Calculated properties

Sc2Ni2SnTe [R3m] / PBE / volumetric mass density 6.50 g/cc / energy above the convex hull of competing phases 7 meV per atom / crystal binding energy relative to isolated atoms 4.69 eV/atom
magnesium zinc tungsten oxide (MgZn2W3O12) [R3m] / PBE / volumetric mass density 3.12 g/cc / energy above the convex hull of competing phases -2 meV per atom / crystal binding energy relative to isolated atoms 5.81 eV/atom